DFT results

1. orthorhombic ordered W0.5Mo0.5O3 (No. 26), sheet, 2 layers: rev-vdW-DF2 nearest-neighbor distance averaged over all atoms 1.787 angstrom, vertical distance between the top and bottom atoms 13.56 angstrom, avg. interlayer spacing 7.212 angstrom
2. Mg5ZnO6, (100) film, about 13 Å thick, with Sn for the outermost Mg: PBEsol nearest-neighbor distance averaged over all atoms 2.087 angstrom, vertical distance between the top and bottom atoms 12.69 angstrom, distance from a substituted site to the nearest host atom in the film 2.243 angstrom
3. tetragonal Fe2Mn (001) surface (No. 139), 15.9 Å film: PBEsol (remark: doubtful) nearest-neighbor distance averaged over all atoms 2.427 angstrom, slab thickness between the outermost nuclei 14.02 angstrom, separation of the closest pair of atoms 2.424 angstrom
4. tetragonal LaAgAl3 (100) surface (No. 107), 10.9 Å film: PBE nearest-neighbor distance averaged over all atoms 2.747 angstrom, slab thickness between the outermost nuclei 8.974 angstrom, separation of the closest pair of atoms 2.545 angstrom
5. monoclinic TiSiN2O (010) surface (No. 9), 11.6 Å film: PBEsol nearest-neighbor distance averaged over all atoms 1.697 angstrom, slab thickness between the outermost nuclei 11.20 angstrom, separation of the closest pair of atoms 1.613 angstrom
6. PtAl, (001) film, about 7 Å thick, with Ga for the outermost Al: PBEsol nearest-neighbor distance averaged over all atoms 2.525 angstrom, vertical distance between the top and bottom atoms 5.705 angstrom, distance from a substituted site to the nearest host atom in the film 2.555 angstrom
7. TaW (Cmmm), (010) surface, 9.1 Å film: PBEsol nearest-neighbor distance averaged over all atoms 2.722 angstrom, slab thickness between the outermost nuclei 6.897 angstrom, separation of the closest pair of atoms 2.676 angstrom
8. monoclinic ordered In0.4Ga0.2Al0.4As (010) surface (No. 8), 4.1 Å film: PBEsol nearest-neighbor distance averaged over all atoms 2.445 angstrom, slab thickness between the outermost nuclei 2.825 angstrom, separation of the closest pair of atoms 2.399 angstrom
9. alpha-HfNBr, sheet, 1 layer: PBE+D3(BJ) nearest-neighbor distance averaged over all atoms 2.334 angstrom, vertical distance between the top and bottom atoms 5.900 angstrom, unit-cell parameter a 3.561 angstrom, b lattice parameter 4.114 angstrom
10. monoclinic PtPdS4 (No. 10), sheet, 2 layers: PBE+D3(BJ) nearest-neighbor distance averaged over all atoms 2.383 angstrom, vertical distance between the top and bottom atoms 7.184 angstrom, avg. interlayer spacing 4.705 angstrom
11. hexagonal YTe (11-20) surface (No. 194), 10.6 Å film: PBE nearest-neighbor distance averaged over all atoms 3.016 angstrom, slab thickness between the outermost nuclei 8.781 angstrom, separation of the closest pair of atoms 2.950 angstrom
12. CuNiAl (I4mm), (100) surface, 5.9 Å film: PBE nearest-neighbor distance averaged over all atoms 2.442 angstrom, slab thickness between the outermost nuclei 4.333 angstrom, separation of the closest pair of atoms 2.406 angstrom
13. Na3Bi (Fm-3m), (110) surface, 16.1 Å film: PBEsol nearest-neighbor distance averaged over all atoms 3.198 angstrom, slab thickness between the outermost nuclei 14.21 angstrom, separation of the closest pair of atoms 3.143 angstrom
14. zuktamrurite (FeP2), (010) surface plane, 8.5 Å film: r2SCAN (remark: doubtful) nearest-neighbor distance averaged over all atoms 2.192 angstrom, slab thickness between the outermost nuclei 7.218 angstrom, separation of the closest pair of atoms 2.135 angstrom
15. baddeleyite-type HfO2 (010) surface, 5.2 Å film: PBE nearest-neighbor distance averaged over all atoms 1.977 angstrom, slab thickness between the outermost nuclei 4.138 angstrom, separation of the closest pair of atoms 1.930 angstrom
16. tetragonal SrCdSbF (100) surface (No. 129), 4.4 Å film: PBEsol nearest-neighbor distance averaged over all atoms 2.566 angstrom, slab thickness between the outermost nuclei 3.425 angstrom, separation of the closest pair of atoms 2.355 angstrom
17. monoclinic GeSi2N4 (010) surface (No. 11), 6.0 Å film: PBEsol nearest-neighbor distance averaged over all atoms 1.691 angstrom, slab thickness between the outermost nuclei 4.954 angstrom, separation of the closest pair of atoms 1.613 angstrom
18. rock-salt LiCl (Fm-3m), (001) surface, 12.7 Å film: PBEsol nearest-neighbor distance averaged over all atoms 2.498 angstrom, slab thickness between the outermost nuclei 10.29 angstrom
19. monoclinic TiSnSe4 (No. 12), sheet, 2 layers: PBE+D3(BJ) nearest-neighbor distance averaged over all atoms 2.592 angstrom, vertical distance between the top and bottom atoms 9.192 angstrom, avg. interlayer spacing 5.988 angstrom
20. rhombohedral Ga4C3 (11-20) surface (No. 166), 8.4 Å film: PBEsol nearest-neighbor distance averaged over all atoms 1.980 angstrom, slab thickness between the outermost nuclei 6.887 angstrom, separation of the closest pair of atoms 1.938 angstrom
21. orthorhombic TiNiSi (001) surface, 10.4 Å film: PBEsol nearest-neighbor distance averaged over all atoms 2.373 angstrom, slab thickness between the outermost nuclei 9.178 angstrom, separation of the closest pair of atoms 2.249 angstrom
22. trigonal Sn2GeSeTe2 (11-20) surface (No. 156), 8.5 Å film: r2SCAN nearest-neighbor distance averaged over all atoms 2.772 angstrom, slab thickness between the outermost nuclei 6.595 angstrom, separation of the closest pair of atoms 2.601 angstrom
23. Ti2HfCN2 (I4/mmm), (110) surface, 6.6 Å film: PBEsol nearest-neighbor distance averaged over all atoms 2.084 angstrom, slab thickness between the outermost nuclei 4.585 angstrom, separation of the closest pair of atoms 1.991 angstrom
24. trigonal ordered In0.5Ga0.5P (11-20) surface (No. 156), 4.0 Å film: PBEsol nearest-neighbor distance averaged over all atoms 2.339 angstrom, slab thickness between the outermost nuclei 2.629 angstrom, separation of the closest pair of atoms 2.289 angstrom
25. Pd (Fm-3m), (111) surface, 15.9 Å film: PBE nearest-neighbor distance averaged over all atoms 2.783 angstrom, slab thickness between the outermost nuclei 13.65 angstrom, separation of the closest pair of atoms 2.781 angstrom
26. YNi, (001) film, about 11 Å thick, with Si for the outermost Ni: PBEsol nearest-neighbor distance averaged over all atoms 2.591 angstrom, vertical distance between the top and bottom atoms 9.457 angstrom, distance from a substituted site to the nearest host atom in the film 2.307 angstrom
27. CoCu (P2/m), (001) surface, 6.1 Å film: PBEsol nearest-neighbor distance averaged over all atoms 2.408 angstrom, slab thickness between the outermost nuclei 4.160 angstrom, separation of the closest pair of atoms 2.370 angstrom
28. CdSb-type ZnSb (001) surface, 8.1 Å film: r2SCAN nearest-neighbor distance averaged over all atoms 2.596 angstrom, slab thickness between the outermost nuclei 6.063 angstrom, separation of the closest pair of atoms 2.581 angstrom
29. tetragonal SrYCoO4 (100) surface (No. 107), 3.7 Å film: PBEsol nearest-neighbor distance averaged over all atoms 2.002 angstrom, slab thickness between the outermost nuclei 2.569 angstrom, separation of the closest pair of atoms 1.856 angstrom
30. MnNiP2S6 (C2), sheet, 2 layers: rev-vdW-DF2 nearest-neighbor distance averaged over all atoms 2.142 angstrom, vertical distance between the top and bottom atoms 9.552 angstrom, avg. interlayer spacing 6.379 angstrom
31. orthorhombic NaNO2 (110) surface (No. 44), 9.1 Å film: r2SCAN nearest-neighbor distance averaged over all atoms 1.545 angstrom, slab thickness between the outermost nuclei 6.895 angstrom, separation of the closest pair of atoms 1.258 angstrom
32. tetragonal NiRu (110) surface (No. 123), 10.9 Å film: PBEsol nearest-neighbor distance averaged over all atoms 2.503 angstrom, slab thickness between the outermost nuclei 8.946 angstrom, separation of the closest pair of atoms 2.468 angstrom